Calculated properties

We ran DFT-LDA on MoWFe2Ga4Ge4 (I-42m) (remark: doubtful: the cell and its end members may not have kept one structure) and found that its ΔE_mix vs. P-4m2 MoFeGa2Ge2 and P-4m2 WFeGa2Ge2 is -1.519 meV/atom.